{"formula": "amorphous InGaZnO4", "case": "In atom (with a share of the trapped electrons; neighbours O at 2.08, 2.10 and 2.11 Å; nearest metal In at 2.95 Å; 6.15 Å from the defect) at an O vacancy holding one H (charge -1; as H on metal; the missing O was bonded to 3 In; nearest metals In at 1.9 Å, In at 2.0 Å, In at 2.2 Å, Zn at 3.0 Å and In at 3.1 Å)", "xc": "HSE06 ΔSCF on r²SCAN geometries", "remark": "not checked against measurements; a learned potential made the glass; it may ionize in a larger cell; metals trap two of the electrons, and in HSE06 such forms are almost never as stable as charge +1; without the cell's charged background, about 0.2 eV higher per unit of positive charge", "ΔEB(In 3d) with respect to the pristine-film In average [eV]": -0.51}